Within r²SCAN, the Y-Cu-Ga compound YCu4Ga6 (P-6m2) is found to have a density of states within about 0.4 eV of the Fermi level of 0.300 states/eV per atom.
Within rVV10, the neutral Se_Te defect (3-fold site) in Te2Se (R3m) (48-atom cell) is found to have a computed widest gap near the Fermi level of 0.286 eV and a computed gap between filled and empty levels of 0.286 eV.
The (001) surface of TiV (P4/nmm) (6.4 Å film) was studied in HSE, where its computed band gap equals 0.0 eV.
Al5P3AsSb (R3m) was studied in r²SCAN, where its formation energy equals -0.6 eV/atom.